{"compound": "Cl6MnSn", "space_group": "P312, trigonal", "method": "GGA-PBEsol", "remark": "not the ground state", "density ρ [g/cm³]": 3.517, "mean NN distance [Å]": 2.474, "a [Å]": 6.099, "c [Å]": 5.663, "average nearest-neighbor distance at the 6-coordinate Mn site [Å]": 2.492}
{"compound": "HfO3Sr", "space_group": "Cmcm, orthorhombic", "measured": "HfO3Sr (monoclinic): formation enthalpy -1783.6 kJ/mol (298 K)", "method": "rSCAN", "remark": "doubtful: it includes the strain energy of another functional's geometry", "E_f [eV/atom]": -3.8}